First-principles data

formula; space group; system; theory; result
Bi2NiO6; P321; -; HSE06; calculated band gap 0.39 eV
Ti2ZrPb3O9; Pmm2; Sb incorporated on the Ti sublattice; the study of a defect (r2SCAN, against HSE06's band edges); defect's formation energy in mid-gap, under the growth that favours it 0.21 eV